According to PET-OMAD-S (machine-learned potential), Ta$_3$Mo (space group P4/mmm) (-0.75% biaxial strain in the (001) plane) has a strain energy E$_s$ of 1.133 meV/atom and a mean biaxial stress (tension positive) of -1.407 GPa. At the EAM (force field) level, AgPb3 (space group I4/mmm) (+1.5% biaxial strain in the (100) plane) shows a strain energy E$_s$ of 0.621 meV/atom and a mean biaxial stress (tension positive) of 0.228 GPa. According to PBE+D3(BJ), cadmium indium selenide (space group P-42m) (-1.2% uniaxial strain along [100]) has a strain energy E$_s$ of 0.293 meV/atom and a uniaxial stress (tension positive) of -0.269 GPa. According to DFT (PBE), Na$_4$MgTe$_2$Cl$_2$ (space group I4/mmm) (-1.5% uniaxial strain along [110]) has a strain energy E$_s$ of 0.870 meV/atom and a uniaxial stress (tension positive) of -0.710 GPa. According to MACE-MPA-0 (machine-learned potential), monoclinic zirconia (space group P2$_1$/c) (-1% uniaxial strain along [001]) has a strain energy E$_s$ of 0.796 meV/atom and a uniaxial stress (tension positive) of -2.029 GPa. At the DFT-LDA level, boron nitride (space group P-6m2) (-0.5% uniaxial strain along [11-20]) shows a strain energy E$_s$ of 0.593 meV/atom and a uniaxial stress (tension positive) of -4.538 GPa. At the PET-OMat-S (machine-learned potential) level, V$_2$CN (space group P4/mmm) (-2.4% biaxial strain in the (110) plane) shows a strain energy E$_s$ of 23.53 meV/atom and a mean biaxial stress (tension positive) of -18.79 GPa. At the DFT (PBEsol) level, Hg$_2$Zn$_5$S$_6$Te (space group R3m) (+2% biaxial strain in the (0001) plane, other dimensions held) shows a strain energy E$_s$ of 6.380 meV/atom and a mean biaxial stress (tension positive) of 2.651 GPa. According to DFT-LDA, SnSi$_4$C$_5$ (space group R3m) (+2.4% biaxial strain in the (10-10) plane, other dimensions held) has a strain energy E$_s$ of 20.26 meV/atom and a mean biaxial stress (tension positive) of 11.53 GPa. At the rigid-ion Morse (force field) level, BST50 (space group Pmm2) (-0.5% biaxial strain in the (100) plane) (remark: doubtful) shows a strain energy E$_s$ of 0.461 meV/atom and a mean biaxial stress (tension positive) of -1.207 GPa. According to MACE-MPA-0 (machine-learned potential), Pb2TiSnO6 (space group Pmm2) (+1% uniaxial strain along [100]) has a strain energy E$_s$ of 0.625 meV/atom and a uniaxial stress (tension positive) of 1.464 GPa. At the MACE-MPA-0 (machine-learned potential) level, Ti2MoFe (space group P2/m) (+2% uniaxial strain along [001], other dimensions held) shows a strain energy E$_s$ of 4.321 meV/atom and a uniaxial stress (tension positive) of 4.501 GPa. According to rigid-ion Morse (force field), GeSiO$_4$ (space group Cmmm) (+1% biaxial strain in the (100) plane) has a strain energy E$_s$ of 3.050 meV/atom and a mean biaxial stress (tension positive) of 5.426 GPa. At the PET-OMat-S (machine-learned potential) level, a free-standing 2D crystal of indium monosulfide (+6% biaxial strain in its plane) shows a strain energy E$_s$ of 48.64 meV/atom and a mean in-plane 2D stress (positive = tensile) of 3.354 N/m. According to CHGNet 0.3.0 (machine-learned potential), a free-standing 2D crystal of Mo$_2$SSe$_3$ (+1.5% biaxial strain in its plane) has a strain energy E$_s$ of 5.741 meV/atom and a mean in-plane 2D stress (positive = tensile) of 1.859 N/m. According to PET-OMat-S (machine-learned potential), SiSn (space group R3m) (-1% biaxial strain in the (0001) plane) has a strain energy E$_s$ of 1.790 meV/atom and a mean biaxial stress (tension positive) of -1.054 GPa.